crystal & symmetry & theory & energy of mixing from Hg4S2SeTe and Mg4S2SeTe in the Cm structure [meV/atom] \\
\hline
ordered Mg$_{0.75}$Hg$_{0.25}$S$_{0.5}$Se$_{0.25}$Te$_{0.25}$ & No. 8 & HISS & 29.49 \\